Simulation summary

LAK on r2SCAN geometries run on amorphous InGaZnO4, O atom (bonded to 1 In and 2 Ga; 3.67 Å from the defect) at interstitial H (charge +1; as a hydroxyl; nearest metals Ga at 2.5 Å, Ga at 2.5 Å, In at 2.8 Å, In at 2.8 Å and Ga at 3.2 Å) (remark: such values missed their lab check; a learned potential made the glass; includes a lasting rearrangement of the glass) finished: ¹⁷O C_Q = 5.27 MHz
HSE06 on r2SCAN geometries run on amorphous GaZnO_x (Ga/Zn = 1/5), O atom (bonded to 4 Zn; 3.08 Å from the defect) at an O vacancy holding two H (charge 0; as two H on metals; the missing O was bonded to 4 Zn; nearest metals Zn at 1.6 Å, Zn at 2.1 Å, Zn at 2.1 Å, Zn at 2.7 Å and Zn at 3.5 Å) (remark: such values missed their lab check; a learned potential made the glass; includes a lasting rearrangement of the glass; the sign means little, as η is near 1) finished: ¹⁷O C_Q = 1.78 MHz
LAK on r2SCAN geometries run on amorphous InGaO_x (In/Ga = 1/5), O atom (bonded to 3 Ga; 3.32 Å from the defect) at interstitial H (charge +1; as a hydroxyl; nearest metals Ga at 2.4 Å, Ga at 2.5 Å, Ga at 2.6 Å, Ga at 2.8 Å and Ga at 3.1 Å) (remark: such values missed their lab check; a learned potential made the glass; includes a lasting rearrangement of the glass) finished: ¹⁷O C_Q = 6.04 MHz
DFT-r2SCAN run on In-Ga-Zn oxide (amorphous, 2:3:1 metal atomic ratio), O atom (bonded to 3 In and 1 Ga; 3.15 Å from the defect) at an O vacancy holding one H (charge +1; as H on metal; the missing O was bonded to 2 In and 2 Ga; nearest metals In at 2.1 Å, Ga at 2.2 Å, Ga at 2.4 Å, In at 2.5 Å and Zn at 2.9 Å) (remark: such values missed their lab check; a learned potential made the glass) finished: ¹⁷O C_Q = 3.20 MHz, quadrupolar asymmetry parameter ηQ = 0.22
LAK on r2SCAN geometries run on In-Ga-Zn oxide (amorphous, 3:2:1 metal atomic ratio), O atom (bonded to 2 In and 1 Ga; 3.96 Å from the defect) at an O vacancy (charge 0; the missing O was bonded to 1 In, 2 Ga and 1 Zn; nearest metals Ga at 1.8 Å, In at 1.8 Å, Zn at 2.5 Å, Ga at 2.5 Å and Ga at 3.5 Å) (remark: such values missed their lab check; a learned potential made the glass) finished: ¹⁷O C_Q = 1.76 MHz
DFT-r2SCAN run on amorphous In-Ga oxide (In:Ga = 1:2), O atom (bonded to 1 In and 2 Ga; 3.53 Å from the defect) at interstitial H (charge -1; as H on metal; nearest metals Ga at 1.7 Å, Ga at 1.9 Å, In at 3.3 Å, Ga at 3.4 Å and Ga at 3.4 Å) (remark: such values missed their lab check; a learned potential made the glass; usually not the lowest form at this charge) finished: ¹⁷O C_Q = 4.94 MHz, quadrupolar asymmetry parameter ηQ = 0.64
DFT-r2SCAN run on amorphous Ga-Zn oxide (Ga:Zn = 1:1), O atom (bonded to 1 Ga and 3 Zn at 1.86 to 2.22 Å), defect-free, quenched sample 3 (remark: such values missed their lab check; a learned potential made the glass) finished: ¹⁷O C_Q = 3.54 MHz, quadrupolar asymmetry parameter ηQ = 0.51
LAK on r2SCAN geometries run on amorphous Ga-Zn oxide (Ga:Zn = 2:1), O atom (bonded to 1 Ga and 2 Zn; to 1 Ga and 3 Zn without the defect; 3.19 Å from the defect) at interstitial H (charge -1; as a hydroxyl; nearest metals Ga at 2.4 Å, Zn at 2.5 Å, Zn at 3.1 Å, Ga at 3.1 Å and Zn at 3.2 Å) (remark: such values missed their lab check; a learned potential made the glass; it may ionize in a larger cell; metals trap two of the electrons) finished: ¹⁷O C_Q = 4.63 MHz
DFT-r2SCAN run on amorphous InZnO_x (In/Zn = 2/1), O atom (bonded to 2 In and 2 Zn at 2.00 to 2.25 Å), quenched sample no. 5, free of defects (remark: such values missed their lab check; a learned potential made the glass) finished: ¹⁷O C_Q = 1.91 MHz, quadrupolar asymmetry parameter ηQ = 0.85
LAK on r2SCAN geometries run on In-Ga-Zn oxide (amorphous, 10:1:1 metal atomic ratio), O atom (bonded to 3 In and 1 Ga; 3.39 Å from the defect) at an O vacancy holding one H (charge -1; as H on metal; the missing O was bonded to 4 In; nearest metals In at 2.0 Å, In at 2.0 Å, In at 2.5 Å, In at 2.5 Å and Zn at 3.4 Å) (remark: such values missed their lab check; a learned potential made the glass; it may ionize in a larger cell; metals trap two of the electrons, and in HSE06 such forms are almost never as stable as charge +1) finished: ¹⁷O C_Q = 1.80 MHz
HSE06 on r2SCAN geometries run on amorphous In-Ga-Zn oxide (In:Ga:Zn = 3:1:1), O atom (bonded to 2 In, 1 Ga and 1 Zn; 2.79 Å from the defect) at an O vacancy with one H 3.6 Å away (charge -1; as H on metal; the missing O was bonded to 2 In and 1 Zn; the metals nearest to the vacant site are In at 1.6 Å, In at 2.1 Å, In at 2.2 Å, Zn at 2.6 Å and Zn at 3.1 Å) (remark: such values missed their lab check; a learned potential made the glass; it may ionize in a larger cell; metals trap two of the electrons, and in HSE06 such forms are almost never as stable as charge +1) finished: ¹⁷O C_Q = -2.20 MHz
DFT-r2SCAN run on amorphous In-Ga-Zn oxide (In:Ga:Zn = 5:1:3), O atom (bonded to 2 In and 2 Zn; 3.58 Å from the defect) at interstitial H (charge -1; as a hydroxyl; nearest metals In at 2.5 Å, In at 2.5 Å, Zn at 2.5 Å, In at 2.6 Å and In at 2.7 Å) (remark: such values missed their lab check; a learned potential made the glass; it may ionize in a larger cell; metals trap two of the electrons, and in HSE06 such forms are almost never as stable as charge +1; includes a lasting rearrangement of the glass) finished: ¹⁷O C_Q = 2.95 MHz, quadrupolar asymmetry parameter ηQ = 0.29
LAK on r2SCAN geometries run on amorphous In-Zn oxide (In:Zn = 5:1), O atom (bonded to 2 In and 1 Zn; 3.52 Å from the defect) at an O vacancy (charge +2; the missing O was bonded to 3 In and 1 Zn; nearest metals Zn at 1.3 Å, In at 2.3 Å, In at 2.4 Å, In at 2.9 Å and Zn at 3.2 Å) (remark: such values missed their lab check; a learned potential made the glass; includes a lasting rearrangement of the glass) finished: ¹⁷O C_Q = -3.89 MHz
DFT-r2SCAN run on amorphous In-Zn oxide (In:Zn = 1:2), O atom (bonded to 2 In and 2 Zn; to 2 In and 3 Zn without the defect; 2.90 Å from the defect) at interstitial H (charge +1; as a hydroxyl; nearest metals Zn at 2.5 Å, Zn at 2.6 Å, Zn at 2.6 Å, Zn at 2.7 Å and Zn at 2.9 Å) (remark: such values missed their lab check; a learned potential made the glass) finished: ¹⁷O C_Q = -2.20 MHz, quadrupolar asymmetry parameter ηQ = 0.53
HSE06 on r2SCAN geometries run on In-Ga-Zn oxide (amorphous, 1:1:2 metal atomic ratio), O atom (bonded to 2 In and 2 Zn; 3.00 Å from the defect) at interstitial H (charge -1; as a hydroxyl; nearest metals Zn at 2.2 Å, In at 2.4 Å, Zn at 2.4 Å, Zn at 2.7 Å and Zn at 3.0 Å) (remark: such values missed their lab check; a learned potential made the glass; it may ionize in a larger cell; metals trap two of the electrons, and in HSE06 such forms are almost never as stable as charge +1) finished: ¹⁷O C_Q = 2.91 MHz
DFT-r2SCAN run on In-Ga-Zn oxide (amorphous, 1:3:2 metal atomic ratio), O atom (neighbours Ga at 1.91 Å (which has 5 O), Ga at 1.92 Å (4 O), Zn at 1.97 Å (4 O), Ga at 2.28 Å (5 O); 3.67 Å from the defect) at interstitial H (charge -1; as H on metal; nearest metals Ga at 1.8 Å, Zn at 1.8 Å, Zn at 2.8 Å, In at 2.9 Å and Ga at 3.1 Å) (remark: such values missed their lab check; a learned potential made the glass; usually not the lowest form at this charge; the sign means little, as η is near 1) finished: ¹⁷O C_Q = 3.50 MHz, quadrupolar asymmetry parameter ηQ = 0.94
DFT-r2SCAN run on non-crystalline Ga2O3, O atom (bonded to 3 Ga; 2.38 Å from the defect) at interstitial H (charge +1; as a hydroxyl; nearest metals Ga at 2.3 Å, Ga at 2.4 Å, Ga at 2.4 Å, Ga at 2.5 Å and Ga at 2.9 Å) (remark: such values missed their lab check; a learned potential made the glass) finished: ¹⁷O C_Q = 4.81 MHz, quadrupolar asymmetry parameter ηQ = 0.59
DFT-r2SCAN run on amorphous InGaO_x (In/Ga = 2/1), O atom (bonded to 2 In and 1 Ga; 3.98 Å from the defect) at interstitial H (charge -1; as H on metal; nearest metals In at 1.8 Å, In at 2.0 Å, In at 3.0 Å, In at 3.4 Å and Ga at 3.5 Å) (remark: such values missed their lab check; a learned potential made the glass; usually not the lowest form at this charge; includes a lasting rearrangement of the glass) finished: ¹⁷O C_Q = 5.77 MHz, quadrupolar asymmetry parameter ηQ = 0.67
DFT-r2SCAN run on amorphous InZnO_x (In/Zn = 1/1), O atom (bonded to 3 In; 3.87 Å from the defect) at an O vacancy holding two H (charge +2; as one H on metal and a hydroxyl; the missing O was bonded to 2 In and 2 Zn; nearest metals Zn at 1.9 Å, In at 2.1 Å, Zn at 2.6 Å, In at 3.0 Å and In at 3.6 Å) (remark: such values missed their lab check; a learned potential made the glass) finished: ¹⁷O C_Q = 3.70 MHz, quadrupolar asymmetry parameter ηQ = 0.36
DFT-r2SCAN run on non-crystalline In2O3, O atom (bonded to 3 In; 3.79 Å from the defect) at interstitial H (charge -1; as H on metal; nearest metals In at 1.8 Å, In at 2.0 Å, In at 2.9 Å, In at 3.1 Å and In at 3.1 Å) (remark: such values missed their lab check; a learned potential made the glass; usually not the lowest form at this charge; includes a lasting rearrangement of the glass) finished: ¹⁷O C_Q = -3.39 MHz, quadrupolar asymmetry parameter ηQ = 0.81
HSE06 on r2SCAN geometries run on amorphous InGaO_x (In/Ga = 1/1), O atom (bonded to 1 In and 2 Ga; 3.57 Å from the defect) at interstitial H (charge -1; as a hydroxyl; nearest metals In at 2.4 Å, Ga at 2.4 Å, Ga at 2.5 Å, Ga at 2.8 Å and Ga at 3.1 Å) (remark: such values missed their lab check; a learned potential made the glass; it may ionize in a larger cell; metals trap two of the electrons, and in HSE06 such forms are almost never as stable as charge +1) finished: ¹⁷O C_Q = 5.34 MHz
DFT-r2SCAN run on In-Ga-Zn oxide (amorphous, 2:1:3 metal atomic ratio), O atom (bonded to 2 In and 1 Ga; 3.23 Å from the defect) at interstitial H (charge -1; as H on metal; nearest metals In at 1.8 Å, Ga at 1.9 Å, Zn at 2.5 Å, Zn at 3.2 Å and In at 3.3 Å) (remark: such values missed their lab check; a learned potential made the glass; usually not the lowest form at this charge; includes a lasting rearrangement of the glass) finished: ¹⁷O C_Q = 3.27 MHz, quadrupolar asymmetry parameter ηQ = 0.68
DFT-r2SCAN run on In-Ga-Zn oxide (amorphous, 1:3:6 metal atomic ratio), O atom (bonded to 1 Ga and 3 Zn; 3.71 Å from the defect) at an O vacancy with one H 3.6 Å away (charge -1; as H on metal; the missing O was bonded to 4 Zn; the metals nearest to the vacant site are Zn at 1.6 Å, In at 1.6 Å, Zn at 1.9 Å, Zn at 3.3 Å and Zn at 3.5 Å) (remark: such values missed their lab check; a learned potential made the glass; metals trap two of the electrons, and in HSE06 such forms are almost never as stable as charge +1) finished: ¹⁷O C_Q = 2.51 MHz, quadrupolar asymmetry parameter ηQ = 0.70
LAK on r2SCAN geometries run on amorphous Ga-Zn oxide (Ga:Zn = 5:1), O atom (bonded to 3 Ga and 1 Zn; 3.63 Å from the defect) at an O vacancy (charge 0; the missing O was bonded to 3 Ga; nearest metals Ga at 1.5 Å, Ga at 1.6 Å, Ga at 2.2 Å, Ga at 3.1 Å and Zn at 3.5 Å) (remark: such values missed their lab check; a learned potential made the glass) finished: ¹⁷O C_Q = -1.53 MHz
HSE06 on r2SCAN geometries run on amorphous InGaO_x (In/Ga = 3/1), O atom (bonded to 4 In; 3.09 Å from the defect) at an O vacancy (charge 0; the missing O was bonded to 3 In and 1 Ga; nearest metals In at 1.8 Å, In at 2.0 Å, Ga at 2.1 Å, In at 2.7 Å and Ga at 3.7 Å) (remark: such values missed their lab check; a learned potential made the glass; it may ionize in a larger cell) finished: ¹⁷O C_Q = -2.90 MHz
LAK on r2SCAN geometries run on amorphous In-Ga-Zn oxide (In:Ga:Zn = 1:4:1), O atom (bonded to 3 Ga; 2.76 Å from the defect) at an O vacancy holding one H (charge -1; as H on metal; the missing O was bonded to 1 In, 1 Ga and 1 Zn; nearest metals Ga at 1.7 Å, In at 2.0 Å, Zn at 2.2 Å, Ga at 3.2 Å and Ga at 3.7 Å) (remark: such values missed their lab check; a learned potential made the glass; metals trap two of the electrons, and in HSE06 such forms are almost never as stable as charge +1) finished: ¹⁷O C_Q = 5.82 MHz
LAK on r2SCAN geometries run on In-Ga-Zn oxide (amorphous, 3:1:2 metal atomic ratio), O atom (bonded to 1 In and 3 Zn; 3.48 Å from the defect) at an O vacancy with one H 3.3 Å away (charge -1; as H on metal; the missing O was bonded to 3 In and 1 Zn; the metals nearest to the vacant site are In at 1.7 Å, In at 2.1 Å, In at 2.5 Å, In at 2.7 Å and Zn at 3.7 Å) (remark: such values missed their lab check; a learned potential made the glass; it may ionize in a larger cell; metals trap two of the electrons, and in HSE06 such forms are almost never as stable as charge +1) finished: ¹⁷O C_Q = 2.37 MHz
HSE06 on r2SCAN geometries run on In-Ga-Zn oxide (amorphous, 2:1:1 metal atomic ratio), O atom (bonded to 1 In, 1 Ga and 1 Zn at 1.92 to 2.14 Å), quenched sample no. 8, free of defects (remark: such values missed their lab check; a learned potential made the glass) finished: ¹⁷O C_Q = 5.76 MHz
HSE06 on r2SCAN geometries run on In-Ga-Zn oxide (amorphous, 2:1:2 metal atomic ratio), O atom (bonded to 1 In, 1 Ga and 2 Zn; 2.56 Å from the defect) at two interstitial H from a split H2 (charge 0; as one H on metal and a hydroxyl; the metals nearest to either H are In at 1.9 Å, Zn at 2.4 Å, Zn at 2.4 Å, Zn at 2.5 Å and Zn at 2.5 Å) (remark: such values missed their lab check; a learned potential made the glass) finished: ¹⁷O C_Q = 3.52 MHz
DFT-r2SCAN run on In-Ga-Zn oxide (amorphous, 5:1:6 metal atomic ratio), O atom (bonded to 3 In and 1 Zn; 3.88 Å from the defect) at interstitial H (charge +1; as a hydroxyl; nearest metals Zn at 2.4 Å, In at 2.5 Å, In at 2.6 Å, In at 2.7 Å and In at 3.0 Å) (remark: such values missed their lab check; a learned potential made the glass; the structure isn't a minimum in HSE06) finished: ¹⁷O C_Q = -2.09 MHz, quadrupolar asymmetry parameter ηQ = 0.16